## beta-germanium(IV) bromide
r2SCAN+rVV10 results
electrons per atom (filled shells, Ge 4s): 1.2
band centre from the valence band top (filled shells, Ge 4s): -9.28 eV
electrons per atom (filled shells, Ge 4p): 2.1
electrons per atom (filled shells, Br 4p): 5.2
band centre from the valence band top (filled shells, Br 4p): -1.33 eV

## Y4C2BiSb [P-6m2, #187]
DFT (r2SCAN) results
elastic constant (C11): 141 GPa
elastic constant (C12): 56.0 GPa
elastic constant (C13): 57.9 GPa
elastic constant (C33): 159 GPa
elastic constant (C44): 45.4 GPa